Simulation summary

Cs2Cd6As5 (Imm2, orthorhombic) by r2SCAN meta-GGA → crystal density 5.71 g/cm3, ΔE vs. competing phases 145 meV per atom, atomization energy per atom 1.95 eV per atom, density of states at the Fermi level 0.19 per eV per atom
FeHF4 (Imma, orthorhombic) by r²SCAN+U → crystal density 3.73 g/cm3, ΔE vs. competing phases 80 meV per atom
Zr2NbVSb2 (P-4m2, tetragonal) by r2SCAN meta-GGA → crystal density 7.79 g/cm3, atomization energy per atom 5.16 eV per atom, density of states at the Fermi level 0.611 per eV per atom
Tb2(AsO4)(PO4) (Pc, monoclinic) by r2SCAN meta-GGA → crystal density 6.41 g/cm3, ΔE vs. competing phases 46 meV per atom
KOs2O6 (P-1, triclinic) by r2SCAN meta-GGA → crystal density 7.70 g/cm3, ΔE vs. competing phases -22 meV per atom, atomization energy per atom 5.13 eV per atom, density of states at the Fermi level 0.34 per eV per atom
LiScPdSn (F-43m, cubic) by r²SCAN+rVV10 → crystal density 6.79 g/cm3, ΔE vs. competing phases -95 meV per atom, atomization energy per atom 4.28 eV per atom
Zr3Te4 (Pm) by r²SCAN+D4 → crystal density 6.87 g/cm3, ΔE vs. competing phases 44 meV per atom, density of states at the Fermi level 0.23 per eV per atom
BaIrTlH6 (F-43m, cubic) by r2SCAN meta-GGA → crystal density 6.85 g/cm3, ΔE vs. competing phases 24 meV per atom, atomization energy per atom 3.24 eV per atom
MgCuSn (P4/nmm, tetragonal) by r2SCAN meta-GGA → crystal density 5.92 g/cm3, ΔE vs. competing phases 58 meV per atom, atomization energy per atom 3.09 eV per atom, density of states at the Fermi level 0.27 per eV per atom
Ag2ZnTeI2 (P3m1, trigonal) by r²SCAN+rVV10 → crystal density 5.73 g/cm3, ΔE vs. competing phases 49 meV per atom, atomization energy per atom 2.57 eV per atom
Ca2RuBr6 (P-31m) by r2SCAN meta-GGA → crystal density 4.34 g/cm3, ΔE vs. competing phases 182 meV per atom, atomization energy per atom 3.54 eV per atom
KMn2AsSe (I4mm, tetragonal) by r²SCAN+rVV10 → crystal density 4.27 g/cm3, ΔE vs. competing phases -20 meV per atom, atomization energy per atom 3.60 eV per atom